Compound; Space group; Case; Theory; Remark; ¹⁷⁷Hf isotropic hyperfine parameter a_iso [MHz]; Axial part (A∥ − A_iso)/2 of the ¹⁷⁷Hf hyperfine tensor [MHz]
o-hafnium oxide; No. 29; F-Zr pair (F_{O}–Zr_{Hf}), charge 0, spin 1/2, on the O site with 3 Hf at a mean 2.10 Å, about C1 symmetry, nucleus: Hf with 7 O at 2.04 to 2.26 Å, 3.48 Å from the atom with the most spin; r2SCAN on HSE06 geometries; "hardly checked against measurements for such a metal; the electron may be partly the host's own; the isotropic part lacks core polarization"; 6.38; -0.24